First-principles data

We ran PBEsol on a (0001)-oriented gallium(III) antimonide surface (R3̄m) (14.2 Å film) and found that its specific surface energy is 0.69 J/m^2.
When a two-dimensional (2D) nanosheet of MnCoS₂ (P4̄m2) (3 layers) is calculated with r²SCAN+D3(BJ), the DOS within ~0.2 eV of EF is 0.574 states/eV per atom.
When neutral Pd on the Pt site (Pd_Pt) (site 1 of 2) in Pt₄Pd₅In₄ (P1̄) (26-atom cell, from the pure elements) is calculated with r²SCAN, the energy of formation is -0.17 eV.
We ran HISS on an Al atom occupying a Ni lattice site (Al_Ni) in rhombohedral trinickel carbide (4.17% Al) and found that its DOS within ~0.4 eV of EF is 0.295 states/eV per atom.
We ran PBEsol+D3(BJ) on K2SBr3Cl3 (Fmm2) and found that its E_form is -1.36 eV per atom.
When Ag₅Cu (P4/mmm) is calculated with PET-OMat-S (machine-learned potential), the K0 is 92 GPa.
We ran BEEF-vdW on a (111)-oriented Fr₂WBr₆ surface (Fm3̄m) (18.5 Å film) and found that its work function Φ is 4.24 eV.
When a neutral Sn monovacancy (V_Sn) in Mn₂AgSnSe₄ (I4̄2m) (32-atom cell) is calculated with PBEsol, the mean outward NN displacement Δr around the defect is -0.384 Å and the largest atomic shift in the host crystal is 1.628 Å.
When a Lu atom occupying a Sc lattice site (Lu_Sc) (next to 8 Mg and 6 Sc) in CaMg₅Sc₄ (P4/mmm) (1 in 16) is calculated with LDA (remark: doubtful: it includes the strain energy of another functional's geometry), the substitution energy is 0.05 eV.
When the (0001) surface of Ru4Rh3 (P63/m) (4.3 Å film) is calculated with HSE06, the calculated band gap Eg is 0.00 eV.
We ran PBEsol+DMFT on a neutral Pd monovacancy (V_Pd) (next to 12 Pd) in FePd₇ (Fm3̄m) (32-atom cell) and found that its max. long-lived d moment (PM state) is 3.067 Bohr magnetons and its largest instantaneous d-electron local moment is 3.156 Bohr magnetons.
We ran LDA on a (110)-oriented Sc₅MnCu₄ surface (P4/mmm) (6.7 Å film) (remark: doubtful: it includes the strain energy of another functional's geometry) and found that its specific surface energy is 1.27 J/m^2.
When the (010) surface of Cu2CdGeSSe3 (Cm) (8.0 Å film) is calculated with r²SCAN, the specific surface energy is 0.53 J/m^2.
We ran DD-RSH-CAM on WMoSe3Te (Pmm2) and found that its calculated width of the largest electronic gap close to EF is 0.981 eV and its calculated energy gap between occupied and unoccupied states is 0.981 eV.
We ran r²SCAN+D3(BJ) on an As atom occupying a Bi lattice site (As_Bi) in LaAu₉Bi₂ (C2/m) (1 in 6) and found that its DOS within ~0.4 eV of EF is 0.388 states/eV per atom.
We ran WC on the (11-20) surface of GeSi5C2 (P3m1) (6.7 Å film) (remark: doubtful: it includes the strain energy of another functional's geometry) and found that its specific surface energy is 0.75 J/m^2.
When a (010)-oriented Ta₃W₂Mo₂ surface (P1̄) (17.9 Å film) is calculated with PBEsol, the DOS within ~0.2 eV of EF is 0.673 states/eV per atom.
We ran TASK on a neutral Si monovacancy (V_Si) (site 6 of 6) in SnGe₃Si₆ (Cm) (30-atom cell) (remark: doubtful: the moment doesn't fit the electron count, so bands are partly filled on this k-mesh) and found that its net spin magnetic moment per cell is 0.667 Bohr magnetons and its highest spin magnetic moment among all atomic sites is 0.102 Bohr magnetons.
We ran revPBE0 on In substituting for Ga (site 2 of 5) in Ga5AlAsSb5 (P3m1) (1 in 15) and found that its calculated width of the largest electronic gap close to EF is 0.402 eV and its calculated energy gap between occupied and unoccupied states is 0.402 eV.
We ran HSE06 on a (001)-oriented RbNaCdO₂ surface (C2/c) (7.2 Å film) and found that its calculated band gap Eg is 2.54 eV.
When Cr substituting for Mg in Mg3N2 (Ia-3) (1 in 24) is calculated with SCAN+rVV10 (remark: doubtful: it includes the strain energy of another functional's geometry), the substitution energy is 1.88 eV.
We ran PBEsol on a (100)-oriented Cs₂VF₄ surface (I4/mmm) (4.2 Å film) (remark: not the ground state) and found that its ionization potential (IP) is 0.73 eV.
When a neutral As monovacancy (V_As) (site 3 of 4) in InAl₅P₂As₄ (Pm) (24-atom cell, from the pure elements) is calculated with SevenNet-l3i5 (machine-learned potential), the energy of formation is 2.78 eV.
We ran HSE06 on the (010) surface of ZrPdSn (Pnma) (4.5 Å film) (remark: doubtful: it includes the strain energy of another functional's geometry) and found that its specific surface energy is 1.29 J/m^2.
When an In atom occupying a Ge lattice site (In_Ge) in copper germanium sulphide (Imm2) (1 in 5) is calculated with LDA (remark: doubtful: it includes the strain energy of another functional's geometry), the substitution energy is -0.56 eV.
We ran PBEsol on a neutral Si vacancy (6-fold site) in Sc3Si5 (P1) (32-atom cell, Si-rich) and found that its energy of formation is 1.39 eV.
When the (0001) surface of Y2Pt6P (R-3m) (22.7 Å film) is calculated with r²SCAN, the DOS within ~0.2 eV of EF is 0.281 states/eV per atom.
We ran HSE06 on a (101̄0)-oriented Ba₂PdSn₆ surface (P3̄m1) (11.9 Å film) (remark: doubtful) and found that its DOS within ~0.2 eV of EF is 0.257 states/eV per atom.
We ran r²SCAN on Hg substituting for Zn in Mg2LaZn3 (P6/mmm) (1 in 18) and found that its substitution energy is -0.26 eV.
When a neutral Li interstitial (Liᵢ) in Li₂MgTiO₄ (I4̄m2) (40-atom cell, from the pure elements) is calculated with PBEsol, the energy of formation is 0.32 eV.
We ran PBEsol on Sn₂HgS₃ (I4/mmm) and found that its E_form is -0.34 eV per atom.
When SrMg2Ir2 (I4/mmm) is calculated with r²SCAN, the average volume per atom is 21.1 A^3/atom.